DFT results

ZnO (zinc(II) oxide), V_O, charge +1, spin 1/2, about C3v symmetry, nucleus: Zn with 4 O at 1.96 to 2.00 Å, 3.17 Å from the atom with the most spin, mean of 6 alike by HSE06 (remark: this charge is never the stable one; the isotropic part lacks core polarization) -> ⁶⁷Zn principal hyperfine coupling constant (smallest in magnitude) 2.17 MHz, principal component of A(⁶⁷Zn) with the second-largest absolute value 2.34 MHz, ⁶⁷Zn A-tensor principal value (largest by magnitude) 2.97 MHz
InGaZnO4 (IGZO) (P2/m), V_In–H_i, Ga and Zn ordered in rows, charge -1, spin 1/2, on the In site with 6 O at a mean 2.19 Å, about Cs symmetry, nucleus: Zn with 5 O at 1.97 to 2.20 Å, 2.02 Å from the atom with the most spin by HSE06 (remark: the isotropic part lacks core polarization) -> ⁶⁷Zn principal hyperfine coupling constant (smallest in magnitude) -13.6 MHz, principal component of A(⁶⁷Zn) with the second-largest absolute value -19.3 MHz, ⁶⁷Zn A-tensor principal value (largest by magnitude) -19.8 MHz